Computed values

r²SCAN ΔSCF on r²SCAN+rVV10 geometries run on clean (0001) surface of ruthenium, N atom (bonded to 2 C and Zr) of intact adsorbed ZrCp(NMe2)3, coverage 0.99 per nm² (remark: not checked against measurements; partly dissociated, with a bond stretched by over 18%; the hole is probably overscreened in this small cell; a charge-transfer final state, so the main line may lie higher) finished: core-level N 1s binding-energy shift (relative to N bonded to 2 C and Zr in gaseous ZrCp(NMe2)3, a mean over 3 such atoms, after adding the adsorbate-free surface's work function) = 0.28 eV, final-state (screening) part of the N 1s shift (relative to N bonded to 2 C and Zr in gaseous ZrCp(NMe2)3, a mean over 3 such atoms, after adding the adsorbate-free surface's work function) = -1.57 eV
PW6B95-D3(BJ)//ωB97X-D3(BJ) run on gas-phase formation of GeH3Cl and AlH(CH3)2 from GeH4 and Al(CH3)2Cl via ligand exchange (remark: not checked against measurements; the saddle lies below the separated products) finished: 298 K activation enthalpy for the singlet channel measured from the separated-reactant asymptote = 91.3 kJ mol⁻¹
r²SCAN+rVV10 run on α-cristobalite SiO2(101) with a single-silanol density of 4.9 nm⁻², band of the Hf-O stretch of O bonded to B and Hf (one mode per cell) at the reacting site after the step B-O-H* + HfCl4 → B-O-HfCl3* + HCl (earlier: BCl3 binds at O-H and loses Cl as HCl, then H2O replaces the grafted group's Cl with OH, releasing HCl (twice)), 1.6 nm² cell (remark: the product may have lower forms) finished: mean length of the bonds involved in the stretch = 2.057 Å, Cartesian harmonic force constant k coupling the two atoms along their bond = 10.6 eV/Å²
PBEsol ΔSCF on r²SCAN+rVV10 geometries run on bare Ir(111), C atom (in C3NiO3; bonded to O and Ni, and to Ir of the surface; one of 2 alike) of the adsorbed product of the step Ni(CO)4 → Ni(CO)3* + CO*, coverage 0.98 per nm² (remark: its lab check passed, but had no case like this; the product may have lower forms) finished: binding energy of the C 1s photoemission line (zero at the Fermi level, calibrated using one measured line) = 285.93 eV
r²SCAN run on Al7BN8 (Cm), Er on B's site, an ordered alloy (remark: may be far off, from a poor partition) finished: QTAIM charge of the Er atom with the defect in the 0 charge state = 1.92 e
r²SCAN on HSE06 geometries run on hexagonal lanthana, Y_La–Y_La center, charge +1, spin 1/2, about Cs symmetry, nucleus: La with 7 O at 2.35 to 2.74 Å, 4.76 Å from the atom with the most spin finished: site spin magnetisation (Voronoi-cell integration) = 0.003 electrons
r²SCAN ΔSCF on r²SCAN+rVV10 geometries run on hydroxylated monoclinic ZrO2(-111), with 4.5 bridging OH per nm², Cl atom (bonded to Zr of the surface; one of 2 alike) of reacted PCl3 (split into ClP (on O) and 2 × Cl (on Zr)), coverage 0.75 per nm² (remark: not checked against measurements; other products may be lower) finished: Cl 2p3/2 binding energy minus that of Cl bonded to P in gaseous PCl3 = -4.30 eV, initial-state term of ΔE_B(Cl 2p3/2) relative to Cl attached to P in PCl3 gas = -2.85 eV, final-state contribution to the Cl 2p3/2 core-level shift relative to Cl bonded to P in gas-phase PCl3 = -1.45 eV
ωB97X-D3(BJ) run on initial complex of Hf(CH3)3F with Al(CH3)3 on the gas-phase ligand-exchange pathway to Hf(CH3)4 + Al(CH3)2F, singlet finished: entropy with respect to the infinitely separated reactants (298 K, 1 bar) = -209.2 J/(mol K), r(Hf–Al) for the extra bond linking the two reactants = 2.68 Å, Mayer bond order for the additional inter-reactant Hf-Al bond = 0.27, r(Hf–C) for the extra bond linking the two reactants = 2.62 Å, Mayer bond order for the additional inter-reactant Hf-C bond = 0.35, r(C–Al) for the extra bond linking the two reactants = 2.04 Å
r²SCAN run on In-Ga-O in the amorphous phase (In:Ga at. ratio 2:1), In atom (neighbours O at 2.07, 2.11, 2.30, 2.30 and 2.55 Å; H at 1.76 Å; nearest metal In at 3.03 Å; 1.76 Å from the defect) at an O vacancy holding one H (charge -1; as H on metal; the missing O was bonded to 2 In and 1 Ga; nearest metals In at 1.6 Å, Ga at 1.8 Å, In at 2.2 Å, In at 3.5 Å and In at 3.5 Å) (remark: such values missed their lab check, which had only other elements; a learned potential made the glass; it may ionize in a larger cell; metals trap two of the electrons, and in HSE06 such forms are almost never as stable as charge +1) finished: C_Q(¹¹⁵In) = -438 MHz, asymmetry parameter η of the electric field gradient tensor = 0.68
RPBE//r²SCAN+rVV10 run on O-covered buckled-dimer Si0.5Ge0.5(100)-p(2×2) (6.5 O per nm², starting from the bare surface), removal of one surface atom as Si(g), 1.23 nm² cell (remark: not checked against measurements; a rebuilt layer, which a real surface needn't reach; an upper bound; one random arrangement of the alloy) finished: removal energy at the easiest site found, with any ligands taken from the surface = 5.48 eV
RPBE on rescaled r²SCAN geometries run on tetragonal Pt2Si (diplatinum silicide) (#139), unsupported nanowire of diameter 0.63 nm with its axis along [001], made, 12 atoms per repeat, as Pt8Si4, 300 K, current along the wire (remark: not checked against measurements) finished: ballistic Landauer conductance = 2.67 G₀, ballistic electrical conductance divided by cross-section area = 0.650 ×10¹⁵ S/m², (G_bal/A)/(G_bal/A)_bulk = 0.669, conductivity relative to bulk at the same constant relaxation time = 0.225
r²SCAN+rVV10//rev-vdW-DF2 run on reaction Ti(CH3CH(CH3)O)4* → Ti(CH3CH(CH3)O)3* + CH3CH(CH3)O* on Si-terminated C54-TiSi2(111) precovered with 2.8 CH3CH(CH3)O per nm², 1.82 nm² cell (remark: the same calculation in rev-vdW-DF2 missed its lab check on clean surfaces' barriers; the surface itself rearranges; the search may have missed a lower arrangement of the layer; it binds differently on the clean surface) finished: TS energy shift, covered minus clean surface, gas-referenced = 0.84 eV
HSE06 on r²SCAN+rVV10 geometries run on wurtzite AlN with Zn on 8.33% of the cation sites and Zr on 8.33% of the cation sites, (0001) film at +3% biaxial strain, one quasi-random Al40Zn4Zr4N48 cell, lowest unconstrained path found for polarization reversal in 48 formula units (remark: not checked against measurements) finished: energy barrier for polarization reversal = 65.8 meV per formula unit
BEEF-vdW on rev-vdW-DF2 geometries run on (111) face of bare aluminum, ordered monolayer of the sulfonic acid C10H5F17O3S (R-SO3H → RSO3* + ½ H2, R = 1H,1H,2H,2H-perfluorodecyl), 2.9 molecules per nm², 1 per cell (remark: not checked against measurements) finished: Φ_bare = 4.26 eV
r²SCAN run on amorphous multicomponent oxide with In, Ga and Zn cations in a mole ratio of 2:3:1, O atom (bonded to 1 In and 2 Ga at 1.83 to 2.06 Å), defect-free, quenched sample 3 (remark: such values missed their lab check; a learned potential made the glass) finished: ¹⁷O C_Q = 5.20 MHz, asymmetry parameter η of the electric field gradient tensor = 0.49
RPBE ΔSCF on r²SCAN+rVV10 geometries run on clean (110) surface of molybdenum, C atom (in C10H9Ni; bonded to H and 2 C, and to Mo of the surface; one of 3 alike) of reacted NiCp2 (split into C10H9Ni (on Mo) and H (on Mo)), coverage 0.89 per nm² (remark: its lab check passed, but had no case like this; other products may be lower) finished: binding energy of the C 1s photoemission line (zero at the Fermi level, calibrated using one measured line) = 283.87 eV
HSE06 run on alpha-aluminum oxide, La_Al–v_O center, net spin 0 μB at charge +2 and 1 μB at charge +1, in a metastable form at charge +2 (remark: such values missed their lab check) finished: reorganization energy in charge state +2, from the optimized geometry of charge state +1 = 1.44 eV, HR factor, q = +2, starting at the q = +1 geometry = 30, 1D effective phonon energy ħΩ, charge +2, +2/+1 CCD = 40 meV, reorganization energy in charge state +1, from the optimized geometry of charge state +2 = 1.45 eV, HR factor, q = +1, starting at the q = +2 geometry = 29, 1D effective phonon energy ħΩ, charge +1, +2/+1 CCD = 41 meV
r²SCAN run on amorphous multicomponent oxide with In, Ga and Zn cations in a mole ratio of 3:1:1, O atom (bonded to 3 In and 1 Zn at 2.07 to 2.32 Å), defect-free, quenched sample 7 (remark: such values missed their lab check; a learned potential made the glass) finished: ¹⁷O C_Q = 2.40 MHz, asymmetry parameter η of the electric field gradient tensor = 0.43
rev-vdW-DF2 run on AlH2(iPr-amd) adsorbed on Al/Cu-terminated θ-CuAl2(101), iPr-amd: N,N'-diisopropylacetamidinate finished: longest C-C bond length in the adsorbate = 1.53 Å, longest intra-adsorbate Al-N bond length = 2.03 Å, longest intra-adsorbate C-N bond length = 1.50 Å, longest intra-adsorbate Al-H bond length = 1.98 Å
RPBE ΔSCF on r²SCAN+rVV10 geometries run on clean (111) surface of rhodium, Cl atom (in Cl3Si; bonded to Si) of the adsorbed product of the step SiCl4 → SiCl3* + Cl*, coverage 1.01 per nm² (remark: its lab check passed, but had no case like this; the product may have lower forms) finished: binding energy of the Cl 2p3/2 photoemission line (zero at the Fermi level, calibrated using one measured line) = 199.08 eV
rev-vdW-DF2 run on conversion of Al(N(CH3)2)* + H* to Al* + HN(CH3)2* over RuAl(110) (Al/Ru-terminated) (remark: the saddle is only one stage's, and another may be higher; DFT didn't follow the whole path) finished: TS Al···N distance (bond cleavage) = 1.97 Å, TS N···H distance (bond formation) = 1.51 Å, abs(ν_imag) at the TS, rigid slab = 1296 cm⁻¹, net adsorbate charge at the transition state from Bader analysis = 0.88 e, ZPVE correction to the forward barrier height = -0.05 eV
r²SCAN+rVV10 + harmonic transition-state theory on rescaled r²SCAN geometries and vibrations run on tetragonal NbAl3 (niobium trialuminide) (#139), interstitial nitrogen diffusion, in the slowest direction, along [001] (remark: not checked against measurements) finished: log₁₀ D (D in m²/s) at 100 °C = -24.5, log₁₀ D (D in m²/s) at 400 °C = -16.0, log₁₀ D (D in m²/s) at 800 °C = -12.1, diffusion activation energy Q (from the slope of the Arrhenius plot at 400 °C) = 1.41 eV, log10 of the diffusion pre-exponential factor D_0 (m²/s) at 400 °C = -5.5
r²SCAN molecular dynamics run on InGaZnO4 (IGZO), O knock-on, layered, Ga/Zn-ordered structure, axes b < a < c, bonded to 3 In and 1 Zn, 182-atom cell at 0 K, kicked along [-0.12 -1 0.98], 48° from pointing at a bonded neighbour, on a line that passes 0.6 Å from the Ga atom 4.5 Å ahead (remark: this method missed its lab check in oxides; may be off, as a trajectory didn't conserve energy well; from the kinematics of one head-on collision with a free atom) finished: threshold H ion energy for any lasting displacement damage = 67.3 eV, threshold He ion energy for any lasting displacement damage = 23.4 eV, threshold B ion energy for any lasting displacement damage = 15.6 eV, threshold F ion energy for any lasting displacement damage = 15.1 eV, threshold Ar ion energy for any lasting displacement damage = 18.4 eV, threshold As ion energy for any lasting displacement damage = 25.9 eV
RPBE on rescaled r²SCAN geometries run on hexagonal Ta2AlC (tantalum aluminum carbide) (#194), interstitial chlorine diffusion (remark: not checked against measurements) finished: diffusion barrier in the (001) plane without zero-point correction = 2.18 eV, ZPE-corrected (001) in-plane migration barrier (ZPE from r2SCAN) = 2.16 eV